{"formula": "BiGeTe3", "sg": "R-3, rhombohedral", "case": "temperature: 900, bands: hse06, doping: 20", "xc": "Boltzmann transport at a constant relaxation time (r2SCAN's bands fitted to HSE06's, with spin-orbit coupling)", "p-type Seebeck coefficient S (CRTA, p = 10²⁰ cm⁻³, T = 900 K) [μV/K]": 213, "p-type conductivity mass at 900 K and a doping level of 10²⁰ cm⁻³ [mₑ]": 0.49, "complexity factor N_v*K* at a hole doping level of 10²⁰ cm⁻³ and T = 900 K": 2.1, "p-type PF_max (900 K, τ = 10 fs) [μW/(cm K²)]": 31.8, "maximum p-type power factor along the best axis at 900 K (τ = 10 fs) [μW/(cm K²)]": 36.5, "ratio of the maximum p-type power factor along the best axis to the worst-axis power factor at the same carrier concentration and 900 K": 1.6}